Computed values

DFT (r2SCAN) gives PtZnGe (space group P4/nmm) a CIELAB lightness L* of 80, a redness (a*) of 1, a colour coordinate b* of 1 and a chroma C* of 1. DFT (r2SCAN) predicts that Ba₂AuZnGe₂ (space group P6̄m2) has a CIELAB lightness L* of 75, a redness (a*) of -6, a colour coordinate b* of 23 and a chroma C* of 23. DFT (r2SCAN) predicts that Ta3VGe2C2 (space group P3m1) has a CIELAB lightness L* of 76, a redness (a*) of 0.00, a colour coordinate b* of 1 and a chroma C* of 1. DFT (r2SCAN) gives Li₃CmBi₂ (space group P3̄m1) a CIELAB lightness L* of 71, a redness (a*) of 1, a colour coordinate b* of -2 and a chroma C* of 2.